Calculated properties

We ran HSE06 on the Au_Si–Sb_Si pair in elemental silicon (charge -1, spin 1/2, about Cs symmetry, nucleus: Si with 3 Si at 2.32 to 2.37 Å and 1 Au at 2.37 Å, 2.37 Å from the atom with the most spin, mean of 2 alike) (remark: the isotropic part lacks core polarization) and found that its ²⁹Si A-tensor principal component of least magnitude is -86.9 MHz, its ²⁹Si hyperfine parameter A2 (principal values ordered by magnitude) is -88.4 MHz and its largest-magnitude principal value of the ²⁹Si hyperfine tensor is -153 MHz.
When an O atom (bonded to 2 In and 1 Ga; 1.52 Å from the defect) at an O vacancy holding two H (charge +2; as one H on metal and a hydroxyl; the missing O was bonded to 1 In and 2 Ga; nearest metals Ga at 1.8 Å, Ga at 2.0 Å, In at 2.6 Å, In at 3.3 Å and In at 3.3 Å) in amorphous In-Ga mixed oxide with a molar In-to-Ga ratio of 2:1 is calculated with LAK on r2SCAN geometries (remark: such values missed their lab check; a learned potential made the glass; includes a lasting rearrangement of the glass; the sign means little, as η is near 1), the ¹⁷O NMR quadrupolar coupling parameter C_Q is -3.73 MHz.
We ran rev-vdW-DF2 on the reaction Ir(CH2CHCHCH)(Cp)* → Ir(Cp)* + CH2CHCHCH* on Ir(100) (remark: this method puts whole depositions too far uphill) and found that its ΔEr (each adsorbed species calculated separately) is -0.83 eV.
We ran r2SCAN on SiC (polytype 4H, P63mc) with 7.6×10²⁰ cm⁻³ of In impurities at 1.56% occupancy of the Si sublattice (periodic array of neutral dopants, hexagonal site next to 4 C, undoped r2SCAN lattice, site symmetry 3m) (remark: not checked against measurements; another form is close in energy, and other methods may prefer it) and found that its average first-shell distance around indium is 2.125 Å, its d_min(In–NN) is 2.113 Å, its maximum nearest-neighbor (NN) distance d_max of In is 2.129 Å, its In off-center displacement is 0.01 Å, its M_tot per dopant is 0.37 Bohr magnetons and its average nearest-neighbor distance of the replaced atom in the undoped crystal is 1.888 Å.
When the La_Hf–Zr_Hf pair in ferroelectric orthorhombic hafnium(IV) oxide (charge 0, spin 1/2, about C1 symmetry, nucleus: O with 1 O at 2.08 Å and 4 Hf at 2.19 to 2.32 Å, 2.08 Å from the atom with the most spin) is calculated with r2SCAN on HSE06 geometries (remark: a lower, rearranged state exists; the electron may be partly the host's own; in a test radical the isotropic part was over 25% off the all-electron value), the ¹⁷O Fermi contact term is -83.9 MHz and the anisotropic ¹⁷O hyperfine coupling constant b (A∥ = a + 2b) is -61.4 MHz.
When the protolytic elimination of CH4 from Ta(CH3)2(NH2)Cl2 + NH3 to form Ta(CH3)(NH2)2Cl2 in the gas phase is calculated with ωB97M-V//ωB97X-D3(BJ), the Eckart tunnelling correction κ for the highest-energy TS at 100 °C is 4.5, the Eckart tunnelling correction κ for the highest-energy TS at 200 °C is 2.4, the Eckart tunnelling correction κ for the highest-energy TS at 300 °C is 1.8 and the Eckart tunnelling correction κ for the highest-energy TS at 400 °C is 1.5.
When perovskite-type SrZrO3 with 2 Sr replaced by K and 1 O removed, per 8 formula units (unstressed, most stable arrangement identified, Pm space group, pseudo-cubic notation with a ≤ b ≤ c) is calculated with r2SCAN+rVV10 (remark: not checked against measurements; the cell is polar, so this may be a frozen ferroelectric's response; includes local shifts around the defects), the ionic dipole moment per unit volume from formal charges is 2.8 μC/cm².
When niobium trialuminide [I4/mmm] (D0₂₂, equal biaxial tensile strain within the (100) plane, zero stress along the plane normal) is calculated with r2SCAN, the min. phonon freq. (6% biaxial strain, small-supercell q-points, excl. Γ acoustic modes, imaginary if < 0) is 3.27 THz and the min. phonon freq. (8% biaxial strain, small-supercell q-points, excl. Γ acoustic modes, imaginary if < 0) is 2.68 THz.
When the Ta–O bond-breaking reaction in the etching of Ta2O5 by aqueous HF2⁻ with NH4⁺, modeled by the TaO(OH)2-OTaO(OH)2 cluster (3 extra explicit H2O, [preassociated etchant] = 1 M, via initial coordination of the entering group to the metal) is calculated with PBE0-D3(BJ)/SMD//B3LYP-D4 (remark: this method missed its lab check; the change with temperature is unreliable; rough, as its top isn't a saddle; the metal has fewer neighbors than in many solids, so may react far more easily than its film; the metal may hold too few waters; ωB97M-V's barriers on metals are below measured ones; forms with a further bridge, which can be much lower, were left out), the log10 of the Eyring rate constant per bond (s⁻¹) at 80 °C and 1 M preassociated etchant is 4.8.
When gaseous Hf(SiH3)(NMe2)3 (name: tris(dimethylamido)(silyl)hafnium) is calculated with r2SCAN-D4//ωB97X-D3(BJ) (remark: not checked against measurements; the ion is at best metastable; a dipole-bound anion wouldn't show in this basis), the electron affinity E(optimized neutral) − E(optimized anion) is -0.14 eV.
When interstitial-type O defect near the boundary of non-crystalline HfO2 on non-crystalline In2O3 (3.4 Å into amorphous HfO2 from interface 2, bonded to 3 Hf + 1 O at charge 0 and to 3 Hf at charge -2, EF at the VBM of amorphous In2O3, relative to O2 molecules) is calculated with HSE06 (remark: one site in one model; not checked against measurements), the formation energy of the defect with charge q = 0 is 1.17 eV and the formation energy of the defect with charge q = -1 is 3.80 eV.
We ran ωB97M-V/SMD//B3LYP-D4 on the cleavage of the Si–N bond of the silicon nitride cluster model Si(OH)3-NHSiH3 by HF in aqueous solution (associative pathway, 2 additional explicit waters, etchant concentration 1 mol/L) (remark: this method missed its lab check; ωB97M-V's Si-N barriers are far below those from measured etch rates) and found that its ΔG‡ component at 25 °C from the electronic energy in vacuum is -28.4 kJ/mol, its continuum solvation contribution to ΔG‡ at 25 °C is 13.6 kJ/mol, its ZPE contribution to ΔG‡ at 25 °C is 17.1 kJ/mol, its thermal enthalpy contribution to the Gibbs free energy of activation at 25 °C is -4.6 kJ/mol and its entropy term (-TΔS) of the free energy barrier at 25 °C is 58.3 kJ/mol.